DFT results

With r2SCAN meta-GGA, we obtain for the (110) facet of NiSbZn in F$\bar{4}$3m (NiSbZn-terminated, with NiSbZn beneath) an isotropic surface stress f (tensile positive) of 0.9 N/m.

With r2SCAN meta-GGA, we obtain for the (110) facet of HfSnTa in I4/mmm (terminated by a half-occupied layer of Ta, with HfSn beneath) an isotropic surface stress f (tensile positive) of 3.1 N/m.

Calculations on the (001) surface of MgHgCd2Se4 in I-42m (ending in half a plane of Cd over 2 Se) with r2SCAN+rVV10 yield an isotropic surface stress f (tensile positive) of 0.0 N/m.

With r2SCAN meta-GGA, we obtain for the (10-10) surface of LiSmGe in P-62m (ending in Sm over Ge) an isotropic surface stress f (tensile positive) of 0.2 N/m.

Calculations on the (10$\bar{1}$1) facet of Mn$_6$Sn$_6$Tb in P6/mmm (terminated by 2 Sn, with 3 Mn beneath) with r2SCAN meta-GGA yield an isotropic surface stress f (tensile positive) of 1.3 N/m.

With r2SCAN meta-GGA, we obtain for the (101) facet of L10 GaMn (GaMn-terminated, with GaMn beneath) an isotropic surface stress f (tensile positive) of 1.4 N/m.

Calculations on the (10$\bar{1}$) facet of AgO$_8$S$_2$Sc in C2/m (terminated by 2 O, with 2 O and S beneath) with r2SCAN meta-GGA yield an isotropic surface stress f (tensile positive) of 0.9 N/m.

Calculations on the (001) facet of Ru$_6$Sc$_5$W in Cmmm (terminated by a half-occupied layer of Sc, with 3 Ru beneath) with r2SCAN meta-GGA yield an isotropic surface stress f (tensile positive) of 1.8 N/m.

Calculations on the (201) facet of BaPd$_2$Se$_4$ in P2$_1$/m (terminated by 3 Se, with BaPdSe beneath) with r2SCAN+rVV10 yield an isotropic surface stress f (tensile positive) of 0.7 N/m.

Calculations on the (100) facet of IrSeTe$_2$Y$_4$ in P2/m (terminated by a half-occupied layer of TeSe, with Y beneath) with r2SCAN+rVV10 yield an isotropic surface stress f (tensile positive) of 0.1 N/m.

Calculations on the (001) surface of LuPd2Si2 in I4/mmm (ending in half a plane of Lu over Si) with r2SCAN meta-GGA yield an isotropic surface stress f (tensile positive) of 0.9 N/m.

With r2SCAN+rVV10, we obtain for the (110) facet of In$_2$PSb in I$\bar{4}$2d (In-terminated, with SbP beneath) an isotropic surface stress f (tensile positive) of 0.5 N/m.

Calculations on the (100) facet of ClO$_4$Sb$_3$ in P2/c (terminated by a half-occupied layer of Cl, with Sb beneath) with r2SCAN meta-GGA yield an isotropic surface stress f (tensile positive) of 0.3 N/m.

Calculations on the (10$\bar{1}$1) facet of C$_5$Ti$_8$ in R$\bar{3}$m (terminated by a half-occupied layer of C, with 4 Ti beneath) with r2SCAN meta-GGA yield an isotropic surface stress f (tensile positive) of 0.4 N/m.

Calculations on the (001) facet of Ag$_2$As$_2$Ba in I4/mmm (terminated by a half-occupied layer of Ba, with As beneath) with r2SCAN meta-GGA yield an isotropic surface stress f (tensile positive) of 0.6 N/m.

With r2SCAN meta-GGA, we obtain for the (10-11) surface of Sr2RhRuO6 in R-3 (ending in half a plane of Rh over O) an isotropic surface stress f (tensile positive) of -1.2 N/m.